First-principles data

compound, space group, case, theory, computed band gap [eV], experiment
RuPdP, P4/nmm, on the lattice of CoPdP, HSE, 0.00, -
Mg3Te2S, Cc, "+1.5% biaxial strain in the (001) plane, other dimensions held", M05-2X, 5.01, -
rhombohedral In3AlP3Sb, R3m, -, MN15-L, 0.79, -
tetragonal NaAgAl2S4, I-4, biaxially strained by +2% in the (001) plane, HISS, 4.08, -
tetragonal Ca2PdH4, I4/mmm, -, TASK, 0.72, -
orthorhombic MgPtPdSi, Pmmm, -, r²SCAN, 0.00, -
orthorhombic ordered Ge0.5Si4.5C, Pmm2, uniaxial strain ε = +2.4% along [100], DFT-LDA, 0.00, -
cubic Hf3ZrN, Pm-3m, -, HSE, 0.00, -
cubic ZnCuSi, F-43m, -, DFT-LDA, 0.00, -
monoclinic BaHfAs2O8, C2/m, at 16 gigapascals, HSE, 5.71, -
Li2PbGeS3Se, Cm, -2% biaxial strain in the (010) plane, HISS, 3.05, -
zinc-blende AlN, -, biaxially strained by +2% in the (001) plane, HSE03, 4.08, "unstrained AlN (zincblende, F-43m): band gap = 5.34 eV"